DFT results

| Formula | Functional | Remark | Result |
|---|---|---|---|
| Au on Ag(100) in pseudomorphic registry | r2SCAN+rVV10 | this method missed its lab check on wetting | energy per atom to add monolayer 1 from the unstrained bulk metal (negative if it wets) -0.11 eV; energy per atom to add monolayer 2 from the unstrained bulk metal 0.06 eV; energy per atom to add monolayer 3 from the unstrained bulk metal 0.02 eV; change in surface energy from the first monolayer, against the bulk metal -0.21 J/m²; binding energy per atom of the first monolayer against free atoms (positive if bound) 3.93 eV; energy per atom to bury the first monolayer under the substrate's top layer -0.02 eV |
| Ir on Ag(111) in pseudomorphic registry | r2SCAN+rVV10 | this method missed its lab check on wetting | energy per atom to add monolayer 1 from the unstrained bulk metal (negative if it wets) 1.42 eV; energy per atom to add monolayer 2 from the unstrained bulk metal 0.25 eV; energy per atom to add monolayer 3 from the unstrained bulk metal 0.16 eV; change in surface energy from the first monolayer, against the bulk metal 3.16 J/m²; binding energy per atom of the first monolayer against free atoms (positive if bound) 6.16 eV; energy per atom to bury the first monolayer under the substrate's top layer -0.39 eV |
| Ti on Al(100) in pseudomorphic registry | RPBE | the same calculation in r2SCAN+rVV10 missed its lab check on wetting | energy per atom to add monolayer 1 from the unstrained bulk metal (negative if it wets) 0.16 eV; energy per atom to add monolayer 2 from the unstrained bulk metal -0.18 eV; energy per atom to add monolayer 3 from the unstrained bulk metal 0.04 eV; change in surface energy from the first monolayer, against the bulk metal 0.30 J/m²; binding energy per atom of the first monolayer against free atoms (positive if bound) 4.66 eV; energy per atom to bury the first monolayer under the substrate's top layer -0.81 eV |
| Ru on Au(111) in pseudomorphic registry | DFT-PBEsol | the same calculation in r2SCAN+rVV10 missed its lab check on wetting | energy per atom to add monolayer 1 from the unstrained bulk metal (negative if it wets) 1.85 eV; energy per atom to add monolayer 2 from the unstrained bulk metal -0.27 eV; energy per atom to add monolayer 3 from the unstrained bulk metal 0.22 eV; change in surface energy from the first monolayer, against the bulk metal 4.12 J/m²; binding energy per atom of the first monolayer against free atoms (positive if bound) 5.91 eV; energy per atom to bury the first monolayer under the substrate's top layer -0.65 eV |
| pseudomorphic Hf/TiC(100) with a clean substrate surface | DFT-PBEsol | the same calculation in r2SCAN+rVV10 missed its lab check on wetting | energy per atom to add monolayer 1 from the unstrained bulk metal (negative if it wets) 0.08 eV; energy per atom to add monolayer 2 from the unstrained bulk metal -0.27 eV; energy per atom to add monolayer 3 from the unstrained bulk metal 0.10 eV; change in surface energy from the first monolayer, against the bulk metal 0.13 J/m²; binding energy per atom of the first monolayer against free atoms (positive if bound) 6.98 eV |
| pseudomorphic Nb on single-layer WS2 | r2SCAN+rVV10 | this method missed its lab check on wetting | energy per atom to add monolayer 1 from the unstrained bulk metal (negative if it wets) 1.91 eV; energy per atom to add monolayer 2 from the unstrained bulk metal -0.06 eV; energy per atom to add monolayer 3 from the unstrained bulk metal 0.04 eV; change in surface energy from the first monolayer, against the bulk metal 3.52 J/m²; binding energy per atom of the first monolayer against free atoms (positive if bound) 4.85 eV |
| pseudomorphic Ir on Nb(110) | r2SCAN+rVV10 | this method missed its lab check on wetting | energy per atom to add monolayer 1 from the unstrained bulk metal (negative if it wets) -0.25 eV; energy per atom to add monolayer 2 from the unstrained bulk metal 0.80 eV; energy per atom to add monolayer 3 from the unstrained bulk metal 0.40 eV; change in surface energy from the first monolayer, against the bulk metal -0.52 J/m²; binding energy per atom of the first monolayer against free atoms (positive if bound) 7.83 eV; energy per atom to bury the first monolayer under the substrate's top layer -0.14 eV |
| pseudomorphic Cu on Au(100) | r2SCAN+rVV10 | this method missed its lab check on wetting | energy per atom to add monolayer 1 from the unstrained bulk metal (negative if it wets) 0.33 eV; energy per atom to add monolayer 2 from the unstrained bulk metal 0.07 eV; energy per atom to add monolayer 3 from the unstrained bulk metal 0.05 eV; change in surface energy from the first monolayer, against the bulk metal 0.62 J/m²; binding energy per atom of the first monolayer against free atoms (positive if bound) 3.81 eV; energy per atom to bury the first monolayer under the substrate's top layer -0.53 eV |
| Mo on Ta(110) in pseudomorphic registry | RPBE | the same calculation in r2SCAN+rVV10 missed its lab check on wetting | energy per atom to add monolayer 1 from the unstrained bulk metal (negative if it wets) 0.06 eV; energy per atom to add monolayer 2 from the unstrained bulk metal 0.08 eV; energy per atom to add monolayer 3 from the unstrained bulk metal 0.09 eV; change in surface energy from the first monolayer, against the bulk metal 0.12 J/m²; binding energy per atom of the first monolayer against free atoms (positive if bound) 5.59 eV; energy per atom to bury the first monolayer under the substrate's top layer -0.16 eV |
| Al on Ru(0001) in pseudomorphic registry | r2SCAN+rVV10 | this method missed its lab check on wetting | energy per atom to add monolayer 1 from the unstrained bulk metal (negative if it wets) -1.03 eV; energy per atom to add monolayer 2 from the unstrained bulk metal -0.18 eV; energy per atom to add monolayer 3 from the unstrained bulk metal 0.17 eV; change in surface energy from the first monolayer, against the bulk metal -2.62 J/m²; binding energy per atom of the first monolayer against free atoms (positive if bound) 4.77 eV; energy per atom to bury the first monolayer under the substrate's top layer 0.17 eV |
| Nb on Au(111) in pseudomorphic registry | DFT-PBEsol | the same calculation in r2SCAN+rVV10 missed its lab check on wetting | energy per atom to add monolayer 1 from the unstrained bulk metal (negative if it wets) 0.78 eV; energy per atom to add monolayer 2 from the unstrained bulk metal -0.07 eV; energy per atom to add monolayer 3 from the unstrained bulk metal 0.13 eV; change in surface energy from the first monolayer, against the bulk metal 1.74 J/m²; energy per atom to bury the first monolayer under the substrate's top layer -0.90 eV |
| pseudomorphic Rh/TiN(100) with a clean substrate surface | RPBE | the same calculation in r2SCAN+rVV10 missed its lab check on wetting | energy per atom to add monolayer 1 from the unstrained bulk metal (negative if it wets) 0.98 eV; energy per atom to add monolayer 2 from the unstrained bulk metal 0.24 eV; energy per atom to add monolayer 3 from the unstrained bulk metal 0.15 eV; change in surface energy from the first monolayer, against the bulk metal 1.75 J/m²; binding energy per atom of the first monolayer against free atoms (positive if bound) 4.01 eV |
| Zn on Nb(110) in pseudomorphic registry | rev-vdW-DF2 | the same calculation in r2SCAN+rVV10 missed its lab check on wetting | energy per atom to add monolayer 1 from the unstrained bulk metal (negative if it wets) -0.52 eV; energy per atom to add monolayer 2 from the unstrained bulk metal 0.00 eV; energy per atom to add monolayer 3 from the unstrained bulk metal 0.03 eV; change in surface energy from the first monolayer, against the bulk metal -1.09 J/m²; binding energy per atom of the first monolayer against free atoms (positive if bound) 1.62 eV; energy per atom to bury the first monolayer under the substrate's top layer 0.91 eV |
| Au on Re(0001) in pseudomorphic registry | RPBE | the same calculation in r2SCAN+rVV10 missed its lab check on wetting | energy per atom to add monolayer 1 from the unstrained bulk metal (negative if it wets) -0.42 eV; energy per atom to add monolayer 2 from the unstrained bulk metal -0.01 eV; energy per atom to add monolayer 3 from the unstrained bulk metal 0.05 eV; change in surface energy from the first monolayer, against the bulk metal -1.01 J/m²; binding energy per atom of the first monolayer against free atoms (positive if bound) 2.88 eV; energy per atom to bury the first monolayer under the substrate's top layer 1.64 eV |
| Ti on Pt(111) in pseudomorphic registry | rev-vdW-DF2 | the same calculation in r2SCAN+rVV10 missed its lab check on wetting | energy per atom to add monolayer 1 from the unstrained bulk metal (negative if it wets) -0.62 eV; energy per atom to add monolayer 2 from the unstrained bulk metal -0.16 eV; energy per atom to add monolayer 3 from the unstrained bulk metal 0.13 eV; change in surface energy from the first monolayer, against the bulk metal -1.47 J/m²; binding energy per atom of the first monolayer against free atoms (positive if bound) 6.01 eV; energy per atom to bury the first monolayer under the substrate's top layer -1.50 eV |
| pseudomorphic Mo on V(110) | RPBE | the same calculation in r2SCAN+rVV10 missed its lab check on wetting | energy per atom to add monolayer 1 from the unstrained bulk metal (negative if it wets) -0.08 eV; energy per atom to add monolayer 2 from the unstrained bulk metal 0.23 eV; energy per atom to add monolayer 3 from the unstrained bulk metal 0.14 eV; change in surface energy from the first monolayer, against the bulk metal -0.20 J/m²; binding energy per atom of the first monolayer against free atoms (positive if bound) 5.73 eV; energy per atom to bury the first monolayer under the substrate's top layer 0.08 eV |
| pseudomorphic Re/TiC(100) with a clean substrate surface | DFT-PBEsol | the same calculation in r2SCAN+rVV10 missed its lab check on wetting | energy per atom to add monolayer 1 from the unstrained bulk metal (negative if it wets) 1.88 eV; energy per atom to add monolayer 2 from the unstrained bulk metal -0.98 eV; energy per atom to add monolayer 3 from the unstrained bulk metal 0.80 eV; change in surface energy from the first monolayer, against the bulk metal 3.22 J/m²; binding energy per atom of the first monolayer against free atoms (positive if bound) 6.91 eV |
| pseudomorphic V film on the bare Ti-terminated TiN(111) surface | rev-vdW-DF2 | the same calculation in r2SCAN+rVV10 missed its lab check on wetting; the slab's magnetism may be an artefact | energy per atom to add monolayer 1 from the unstrained bulk metal (negative if it wets) 0.55 eV; change in surface energy from the first monolayer, against the bulk metal 1.14 J/m² |
| Zr on V(100) in pseudomorphic registry | RPBE | the same calculation in r2SCAN+rVV10 missed its lab check on wetting; the slab's magnetism may be an artefact | energy per atom to add monolayer 1 from the unstrained bulk metal (negative if it wets) -0.36 eV; energy per atom to add monolayer 2 from the unstrained bulk metal 0.31 eV; energy per atom to add monolayer 3 from the unstrained bulk metal -0.10 eV; change in surface energy from the first monolayer, against the bulk metal -0.64 J/m²; binding energy per atom of the first monolayer against free atoms (positive if bound) 6.02 eV; energy per atom to bury the first monolayer under the substrate's top layer 1.11 eV |
| Ru on Ir(110) in pseudomorphic registry | r2SCAN+rVV10 | this method missed its lab check on wetting | energy per atom to add monolayer 1 from the unstrained bulk metal (negative if it wets) -0.05 eV; energy per atom to add monolayer 2 from the unstrained bulk metal 0.13 eV; energy per atom to add monolayer 3 from the unstrained bulk metal 0.04 eV; change in surface energy from the first monolayer, against the bulk metal -0.07 J/m²; binding energy per atom of the first monolayer against free atoms (positive if bound) 6.72 eV; energy per atom to bury the first monolayer under the substrate's top layer -0.01 eV |
| W on Mg(0001) in pseudomorphic registry | DFT-PBEsol | the same calculation in r2SCAN+rVV10 missed its lab check on wetting | energy per atom to add monolayer 1 from the unstrained bulk metal (negative if it wets) 3.20 eV; energy per atom to add monolayer 2 from the unstrained bulk metal -0.55 eV; energy per atom to add monolayer 3 from the unstrained bulk metal 1.12 eV; change in surface energy from the first monolayer, against the bulk metal 5.87 J/m²; binding energy per atom of the first monolayer against free atoms (positive if bound) 5.94 eV; energy per atom to bury the first monolayer under the substrate's top layer -1.13 eV |
| V on Au(111) in pseudomorphic registry | r2SCAN+rVV10 | this method missed its lab check on wetting | energy per atom to add monolayer 1 from the unstrained bulk metal (negative if it wets) 0.99 eV; energy per atom to add monolayer 2 from the unstrained bulk metal -0.27 eV; energy per atom to add monolayer 3 from the unstrained bulk metal 0.24 eV; change in surface energy from the first monolayer, against the bulk metal 2.18 J/m²; binding energy per atom of the first monolayer against free atoms (positive if bound) 3.92 eV; energy per atom to bury the first monolayer under the substrate's top layer -0.75 eV |
| Ta on Pd(111) in pseudomorphic registry | r2SCAN+rVV10 | this method missed its lab check on wetting; the program warned about an electronic state; the slab's magnetism may be an artefact | energy per atom to add monolayer 1 from the unstrained bulk metal (negative if it wets) 0.34 eV; energy per atom to add monolayer 2 from the unstrained bulk metal 0.06 eV; energy per atom to add monolayer 3 from the unstrained bulk metal 0.31 eV; change in surface energy from the first monolayer, against the bulk metal 0.84 J/m²; binding energy per atom of the first monolayer against free atoms (positive if bound) 7.96 eV; energy per atom to bury the first monolayer under the substrate's top layer -1.12 eV |
| Re on W(110) in pseudomorphic registry | DFT-PBEsol | the same calculation in r2SCAN+rVV10 missed its lab check on wetting | energy per atom to add monolayer 1 from the unstrained bulk metal (negative if it wets) 0.05 eV; energy per atom to add monolayer 2 from the unstrained bulk metal 0.21 eV; energy per atom to add monolayer 3 from the unstrained bulk metal 0.23 eV; change in surface energy from the first monolayer, against the bulk metal 0.13 J/m²; binding energy per atom of the first monolayer against free atoms (positive if bound) 8.73 eV; energy per atom to bury the first monolayer under the substrate's top layer 0.25 eV |
| pseudomorphic Pd on Pt(110) | rev-vdW-DF2 | the same calculation in r2SCAN+rVV10 missed its lab check on wetting | energy per atom to add monolayer 1 from the unstrained bulk metal (negative if it wets) -0.28 eV; energy per atom to add monolayer 2 from the unstrained bulk metal 0.01 eV; energy per atom to add monolayer 3 from the unstrained bulk metal 0.03 eV; change in surface energy from the first monolayer, against the bulk metal -0.41 J/m²; binding energy per atom of the first monolayer against free atoms (positive if bound) 4.30 eV; energy per atom to bury the first monolayer under the substrate's top layer 0.24 eV |
| pseudomorphic Cu on Mo(100) | rev-vdW-DF2 | the same calculation in r2SCAN+rVV10 missed its lab check on wetting | energy per atom to add monolayer 1 from the unstrained bulk metal (negative if it wets) -0.34 eV; energy per atom to add monolayer 2 from the unstrained bulk metal -0.15 eV; energy per atom to add monolayer 3 from the unstrained bulk metal 0.16 eV; change in surface energy from the first monolayer, against the bulk metal -0.55 J/m²; binding energy per atom of the first monolayer against free atoms (positive if bound) 3.94 eV; energy per atom to bury the first monolayer under the substrate's top layer 1.28 eV |
| pseudomorphic Re on Ti(0001) | RPBE | the same calculation in r2SCAN+rVV10 missed its lab check on wetting; the slab's magnetism may be an artefact | energy per atom to add monolayer 1 from the unstrained bulk metal (negative if it wets) 0.27 eV; energy per atom to add monolayer 2 from the unstrained bulk metal 0.31 eV; change in surface energy from the first monolayer, against the bulk metal 0.56 J/m²; binding energy per atom of the first monolayer against free atoms (positive if bound) 6.78 eV; energy per atom to bury the first monolayer under the substrate's top layer -0.54 eV |
| Fe on Cu(100) in pseudomorphic registry | r2SCAN+rVV10 | this method missed its lab check on wetting | energy per atom to add monolayer 1 from the unstrained bulk metal (negative if it wets) 0.52 eV; energy per atom to add monolayer 2 from the unstrained bulk metal -0.04 eV; energy per atom to add monolayer 3 from the unstrained bulk metal 0.12 eV; change in surface energy from the first monolayer, against the bulk metal 1.32 J/m²; binding energy per atom of the first monolayer against free atoms (positive if bound) 4.36 eV; energy per atom to bury the first monolayer under the substrate's top layer -0.20 eV |
| Al on Ta(110) in pseudomorphic registry | DFT-PBEsol | the same calculation in r2SCAN+rVV10 missed its lab check on wetting | energy per atom to add monolayer 1 from the unstrained bulk metal (negative if it wets) -0.77 eV; energy per atom to add monolayer 2 from the unstrained bulk metal -0.09 eV; energy per atom to add monolayer 3 from the unstrained bulk metal 0.05 eV; change in surface energy from the first monolayer, against the bulk metal -1.62 J/m²; binding energy per atom of the first monolayer against free atoms (positive if bound) 4.58 eV; energy per atom to bury the first monolayer under the substrate's top layer 0.71 eV |
| pseudomorphic Ti on TiN(111), θ_O = 1 ML on the sites of the next N plane | rev-vdW-DF2 | the same calculation in r2SCAN+rVV10 missed its lab check on wetting; an idealized termination | energy per atom to add monolayer 1 from the unstrained bulk metal (negative if it wets) 0.40 eV; energy per atom to add monolayer 2 from the unstrained bulk metal -0.41 eV; energy per atom to add monolayer 3 from the unstrained bulk metal 0.05 eV; change in surface energy from the first monolayer, against the bulk metal 0.82 J/m²; binding energy per atom of the first monolayer against free atoms (positive if bound) 4.99 eV |
| pseudomorphic Ni/TaC(100) with a clean substrate surface | rev-vdW-DF2 | the same calculation in r2SCAN+rVV10 missed its lab check on wetting | energy per atom to add monolayer 1 from the unstrained bulk metal (negative if it wets) 0.62 eV; energy per atom to add monolayer 2 from the unstrained bulk metal 0.07 eV; energy per atom to add monolayer 3 from the unstrained bulk metal 0.12 eV; change in surface energy from the first monolayer, against the bulk metal 1.01 J/m² |
| pseudomorphic Zn on bare TiN(111), ending in Ti | RPBE | the same calculation in r2SCAN+rVV10 missed its lab check on wetting; the slab's magnetism may be an artefact | energy per atom to add monolayer 1 from the unstrained bulk metal (negative if it wets) -0.74 eV; energy per atom to add monolayer 2 from the unstrained bulk metal -0.06 eV; energy per atom to add monolayer 3 from the unstrained bulk metal -0.01 eV; change in surface energy from the first monolayer, against the bulk metal -1.53 J/m²; binding energy per atom of the first monolayer against free atoms (positive if bound) 1.48 eV |